compound & method & remark & maximum atomic magnetic moment μ$_{max}$ [μB] & magnetization [T] & absolute value of the spin polarization at E$_F$ [%] & ferromagnetic stabilization energy relative to the lowest competing magnetic order [meV per magnetic atom] \\
\hline
A15 niobium-germanium & DFT (r2SCAN) & the magnetic order is undecided & 0.09 & 0.09 & 9 & 1 \\